When W(CO)6 adsorbed on a full inhibitor layer of (dimethylamino)trimethylsilane (bound by SiMe3(NMe2) + H* → SiC3H9* + C2H7N; 2.8 per nm²) on a-SiO2 with an OH site density of 4.1 sites/nm² (slab cell with a surface area of 1.45 nm²) is calculated with optB88-vdW//r2SCAN+rVV10 (remark: not checked against measurements; one patch of a glass that a learned potential made; the slab has a lower form), the molecular adsorption energy (negative if bound) is -0.74 eV.